First-principles data

Compound, Space group, Case, Functional, Remark, Result, lab value
NiAl3 (nickel trialuminide), "C2/m, No. 12", "(010) surface plane, 8.3 Å thick layer", WC, doubtful: it includes the strain energy of another functional's geometry, E_surf 1.39 J/m^2, -
Ni2CuAl3, P4mm, -, DFT (PBEsol), -, D(E) averaged from about 0.4 eV below to about 0.4 eV above E_F 0.322 states/eV per atom, -
D019 MgCd3 (0001), -, 5.1 Å thick layer, r2SCAN meta-GGA, doubtful, D(E) averaged from about 0.2 eV below to about 0.2 eV above E_F 0.387 states/eV per atom, -
tetragonal diplatinum silicide (100), -, 11.9 Å thick layer, DFT (PBE), -, WF 5.21 eV, Pt2Si (I4/mmm): work function = 5.6 eV (approximate mid-value of reported values)